Formula  Symmetry  Case  Method  Remark  Result
SiGe  #36  substitutional As on the Ge site (As_Ge) (next to 3 Ge and 1 Si), 1 of 18 replaced  GGA-PBEsol  -  calculated E_gap (HOMO-LUMO) 0.000 eV
(111)-oriented iron surface  #225  7.9 Å thick film  r²SCAN  doubtful  highest spin magnetic moment among all atomic sites 3.067 μ_B